First-principles data

* KLiSbTl (space group R3m): PET-OMAD-S (machine-learned potential) G_VRH 10.34 GPa, polycrystalline Young's modulus (Hill) 26.20 GPa, stiffness matrix element C11 40.50 GPa, stiffness matrix element C12 14.36 GPa, stiffness matrix element C13 9.20 GPa, stiffness matrix element C33 27.29 GPa
* BiGa₂In₆ (space group C2/m), (010) surface plane, t_film = 4.7 Å: HSE06 (remark: doubtful) DOS near EF (about ±0.2 eV) 0.294 states/eV per atom
* CTe₂Y₄ (space group C2/m), (001) surface plane, t_film = 21.8 Å: r2SCAN nearest-neighbor distance averaged over all atoms 2.640 Å, separation of the film's two opposite outermost atomic planes 19.52 Å, min. internuclear distance 2.324 Å
* BeAg2SiS4 (space group I-4), Ge substituting for Si, 1 in 5: PBEsol ΔE_sub 0.95 eV